Cd₄SSeTe₂ (space group C2/m) by DFT-LDA => mean distance from the Cd site to its 6 nearest neighbours 2.862 Å
ordered CdSe₀.₈₇₅Te₀.₁₂₅ (space group C2/m) by r2SCAN meta-GGA => mean distance from the Cd site to its 6 nearest neighbours 2.875 Å
ordered CdS₀.₈Se₀.₂ (space group C2/m) by DFT (PBE) => mean distance from the Cd site to its 6 nearest neighbours 2.776 Å
CdZnW2O8 (space group P2) by DFT (PBEsol) => mean distance from the Cd site to its 6 nearest neighbours 2.248 Å
Cd₆SSe₃Te₂ (space group C2/m) by r2SCAN meta-GGA => mean distance from the Cd site to its 6 nearest neighbours 2.907 Å
Cd₆SSe₅ (space group P2/m) by DFT (PBE) => mean distance from the Cd site to its 6 nearest neighbours 2.856 Å